At the r2SCAN with semicore states level, an In atom (bonded to 6 O at 2.11 to 2.32 Å) in non-crystalline In2O3 (defect-free, quenched sample 2) (remark: such values missed their lab check, which had only other elements; a learned potential made the glass) shows a ¹¹⁵In NQCC (C_Q) of 259 MHz.